Q: What does r²SCAN+rVV10 give for a (112) slab of IrGe₄As₃ (P1, triclinic)?
A: The surface energy per unit area is 1.27 J/m^2.

Task: estimate the r2SCAN meta-GGA result for a (111) slab of LaNi₂SbP (P4/nmm, tetragonal) (no spin).
Answer: surface energy per unit area 1.11 J/m^2